Crystal; Space group; Functional; Conductivity with 10¹⁹ holes per cm³ at 300 K by AMSET [S/cm]; Mobility with 10¹⁹ holes per cm³ at 300 K by AMSET [cm²/(V s)]
BeGeN2; Pna2_1; AMSET (r2SCAN's bands fitted to HSE06's, with spin-orbit coupling); 50; 31